DFT results

| crystal | case | theory | remark | C_Q (e²qQ/h) of ¹⁷O [MHz] |
|---|---|---|---|---|
| amorphous oxide of Ga and Zn in the atomic ratio 5:1 | O atom (bonded to 2 Ga and 1 Zn; 3.06 Å from the defect) at interstitial H (charge +1; as a hydroxyl; nearest metals Ga at 2.3 Å, Zn at 2.3 Å, Ga at 2.7 Å, Ga at 3.0 Å and Ga at 3.6 Å) | LAK on r2SCAN geometries | such values missed their lab check; a learned potential made the glass | 3.93 |